First-principles data

According to RPBE//r2SCAN+rVV10, the reaction O-W(NtBu)2(NMe2)* + H2S → O-W(NtBu)2(SH)* + HNMe2 (co-reactant's ligand exchange; following O-H* + W(NtBu)2(NMe2)2 → O-W(NtBu)2(NMe2)* + HNMe2; the grafted W is bonded to one O of the surface) on α-cristobalite SiO2(101) at a hydroxyl coverage of 4.9 nm⁻² (one OH per silanol Si) (1.63 nm² cell) (remark: not checked against measurements) has an adsorption energy before reaction (negative if bound) of -0.06 eV, a reaction energy (from the separated reactants to the separated products) of -0.28 eV, a reaction energy (from the separated reactants to the adsorbed products, before desorption) of 0.18 eV and a desorption energy of the gaseous product of -0.46 eV.